Calculated properties

Task: estimate the rev-vdW-DF2 with HSE06 band edges result for La on Al's site in GaAl7N8 (Cm) (an ordered alloy, on the 2a site with 4 N neighbours at a mean 1.90 Å, with the pure elements as reservoirs) (remark: not converged with the cell's size; not checked against measurements).
Answer: formation energy with Fermi level in mid gap 3.36 eV and most stable charge with Fermi level in mid gap 0.00 e